{"compound": "amorphous Ga-Zn mixed oxide with a molar Ga-to-Zn ratio of 1:1", "system": "Zn atom (with a share of the trapped electrons; neighbours O at 1.92, 1.96 and 2.11 Å; nearest metal Ga at 2.42 Å; 2.41 Å from the defect) at interstitial H (charge -1; as a hydroxyl; nearest metals Zn at 2.4 Å, Zn at 2.5 Å, Ga at 2.6 Å, Ga at 2.7 Å and Zn at 2.7 Å)", "method": "LAK on r2SCAN geometries", "remark": "such values missed their lab check; a learned potential made the glass; metals trap two of the electrons; includes a lasting rearrangement of the glass", "⁶⁷Zn quadrupolar coupling constant C_Q [MHz]": -22.8, "electric-field-gradient (EFG) asymmetry η": 0.57}